DFT results

* Si(100)-(2×1):F with one F per dimer atom, etch step (*Si)2(*SiF)SiF + Cl2(g) → (*Si)2SiClF + *SiClF (Cl2 breaking the Si-Si dimer bond), simulation cell of 1.18 nm²: RPBE//r2SCAN+rVV10 (remark: not checked against measurements) pre-reaction adsorption energy (negative = favorable) 0.18 eV
* hydroxylated rutile SnO2 (110) surface with terminal and bridging OH densities of 4.7 and 4.7 nm⁻² respectively, reaction O-Sn(tBu)(NMe2)2* + H2O → O-Sn(tBu)(NMe2)(OH)* + HNMe2 (co-reactant's ligand exchange; following O-H* + Sn(tBu)(NMe2)3 → O-Sn(tBu)(NMe2)2* + HNMe2; the grafted Sn is bonded to one O of the surface), A = 1.29 nm² per surface cell: rev-vdW-DF2//r2SCAN+rVV10 (remark: not checked against measurements; sensitive to the slab's thickness) adsorption energy prior to reaction, negative for binding -0.58 eV, energy of the separated products relative to the separated reactants, at the best site found -0.28 eV